Calculated properties

Compound; Symmetry; System; Functional; Remark; Result
(100)-oriented orthorhombic Hf0.5Zr0.5O2 on amorphous SiO2; -; "O atom (bonded to 2 Si at 1.69 to 1.73 Å, 1 Zr at 2.47 Å and 1 Hf at 2.82 Å; 2.5 Å from the defect's centre; 0.3 Å into the amorphous SiO2 from the interface) at an O vacancy (charge +2; 0.4 Å into the orthorhombic Hf0.5Zr0.5O2 from the interface) in a stack"; PBEsol ΔSCF on HSE06 geometries; "atoms' shifts narrowly missed their lab check; one small model of the interface; the alloy is an ordered stand-in"; "O 1s core-level shift (CLS) referenced to the same atom in the defect-free cell 0.28 eV; initial-state contribution to the O 1s core-level shift relative to the same atom without the defect 0.32 eV; O 1s chemical shift due to final-state effects, relative to the same atom in the defect-free system -0.04 eV"
aqueous reaction in which water splits the P-O bond of PO(OH)2-OSi(OH)3 (a molecular model of phosphosilicate glass); -; microsolvated by 3 additional waters, in pure water, associative channel; ωB97M-V/SMD//B3LYP-D4; this method missed its lab check; ΔE_elec of the product complex vs. separated reactants -71.8 kJ/mol
baddeleyite-type hafnium oxide; -; S replacing O complexed with S replacing O (SO–SO), charge -1, spin 1/2, on the O site with 3 Hf at a mean 2.08 Å and the O site with 3 Hf at a mean 2.08 Å, about C1 symmetry, nucleus: S with 4 Hf at 2.43 to 2.89 Å and 4 O at 2.65 to 2.74 Å, part of the defect, 2.45 Å from the atom with the most spin; DD-PBE0 on HSE06 geometries; the sign means little, as η is near 1; e²Qq/h of ³³S 8.34 MHz
AlN(10-10) with one NH2 adsorbed at each top-layer Al site and one H at each top-layer N site; -; "Cl atom (in Cl3Si; bonded to Si; Cl-Si 2.09 Å; one of 2 alike) of the adsorbed product of the step N-H* + SiCl4 → N-SiCl3* + HCl, adsorption density 1.08 nm⁻²"; HSE06 ΔSCF on r2SCAN+rVV10 geometries; "not checked against measurements; the product may have lower forms"; Cl 2p3/2 binding energy minus that of Cl bonded to Si in gaseous SiCl4 -3.61 eV
elementary step HfH(NH)* → Hf(NH)* + H* at the Hf/N-terminated (100) surface of HfN; -; -; rev-vdW-DF2; -; "Hf-H bond length in the transition state (breaking bond) 3.95 Å; absolute value of the transition-state imaginary frequency, frozen slab 178 1/cm; transition-state net Bader charge of the adsorbate -0.76 e; ΔE_ZPE‡ for the forward reaction -0.07 eV"
alpha-quartz silica; No. 154; Tc replacing Si (TcSi), charge -1, spin 2, about C2 symmetry, nucleus: Si with 4 O at 1.57 to 1.63 Å, 3.29 Å from the atom with the most spin, mean of 2 alike; PBEsol on HSE06 geometries; the isotropic part lacks core polarization; "²⁹Si isotropic hyperfine coupling constant -11.0 MHz; anisotropic part b of the silicon-29 hyperfine interaction (where A∥ = a + 2b) -0.76 MHz"
bulk BAs (F-43m) in which Te substitutes for 3.12% of the As (N_Te = 1.1×10²¹ cm⁻³); -; periodically doped with neutral impurities, r2SCAN cell parameters from before doping, excluding SOC; DFT (r2SCAN); not checked against measurements; "band velocity at the Fermi surface normalized to the undoped band's (corrected for the dopant array's band folding) 0.99; Bloch spectral weight of the unfolded band at the Fermi level EF 96 %; Te band character at EF 7.2 %; host band weight on the substitution site before doping (at the Fermi surface) 1.7 %"
hexagonal indium nitride; -; Se replacing N (SeN); DD-RSH-CAM; "a further charge may be stable; this method missed its lab check"; "highest stable charge q 1 e; q_min (lowest stable charge state) 0.00 e"
ZrSiO4 (zirconium silicate); No. 141; Al replacing Si complexed with H at an interstitial site (Al_Si–H_i), charge +1, spin 1/2, about C1 symmetry, nucleus: O with 1 Si at 1.63 Å and 2 Zr at 2.13 to 2.34 Å, 2.68 Å from the atom with the most spin; PBEsol on HSE06 geometries; -; "isotropic ¹⁷O HFCC -5.38 MHz; ¹⁷O anisotropic hfi parameter (A∥ − a)/2 -12.1 MHz; e²qQ/h for ¹⁷O 2.42 MHz; N↑ − N↓ in the atom's Voronoi cell 0.076 electrons"
HfC; Fm-3m; Ge migration by the vacancy mechanism, on Hf's site, paired with a vacancy of Hf; RPBE on r2SCAN geometries; "not checked against measurements; activation energies built on it missed their lab check"; "activation energy for migration in three dimensions 5.17 eV; highest saddle-point energy for solute jumps, relative to the most stable solute–vacancy pair 2.04 eV"
ZnSnO3 (amorphous); -; reaction Sn-O + NH3 → Sn-NH2 + H-O of one molecule with one Sn-O bond, attack at Sn in 6-fold O coordination, breaking a typical 2.06 Å bond to O, which has 2 Zn and 2 Sn nearest neighbors and bond angles of 91°, 98° and 104° with that bond; r2SCAN+rVV10; "barely checked against measurements; a learned potential made the glass; other bonds change too; probably about 0.2 eV too low, to judge by coupled cluster on molecules; the search is unsure in glasses with a metal; includes the molecule's move from another atom, where it may react more easily; the attacked bond doesn't fully break"; barrier to reaction from the molecule's energetically most favourable state beside the bond 0.71 eV
formation of CH3COOH and SiH2(OH)(CH3) from CH3C(O)OOH and SiH3(CH3) in aqueous solution; -; solutes in molecular (undissociated) form, 1 M in pure water, implicit solvation only; PBE0-D3(BJ)/SMD//B3LYP-D4; checked against only a few measurements; ΔrG(25 °C) -417.5 kJ/mol
reaction Zr(CH3O)* → Zr* + CH3O* on Si-terminated ZrSi2(021) (axes c < a < b); -; -; optB88-vdW//rev-vdW-DF2; this method puts whole depositions too far uphill; reaction energy for separately adsorbed reactants and products 0.46 eV
one sodium atom adsorbed on a 1T-phase PtSe2 monolayer; -; -; transition-state theory on rev-vdW-DF2 with r2SCAN+rVV10's prefactor; the same calculation in r2SCAN+rVV10 missed its lab check on barriers; single-path hopping rate in the most favourable direction at 25 °C 6.8e+10 s⁻¹
a-InGaZnO4; -; "Ga atom (bonded to 5 O; to 4 O without the defect; 3.21 Å from the defect) at an O vacancy with one H 2.6 Å away (charge -1; as H on metal; the missing O was bonded to 1 In, 1 Ga and 1 Zn; the metals nearest to the vacant site are In at 1.5 Å, Ga at 1.6 Å, Ga at 2.6 Å, Ga at 3.5 Å and Ga at 3.6 Å)"; HSE06 on r2SCAN geometries; "such values missed their lab check; a learned potential made the glass; the structure isn't a minimum in HSE06; metals trap two of the electrons, and in HSE06 such forms are almost never as stable as charge +1"; C_Q(⁷¹Ga) 13.1 MHz
uptake of one C7H6O3 by [TaO(OH)4(H2O)]⁻ in water, releasing 2 H2O and forming [TaO(C7H4O3)(OH)2(H2O)]⁻; -; ligand, in any protonation state: salicylate; PBE0-D3(BJ)/SMD//B3LYP-D4 with 12 explicit outer waters; not checked against measurements, and ωB97M-V/SMD's mean absolute error on binding constants is 2.5 log units; log Keq at 25 °C 11.0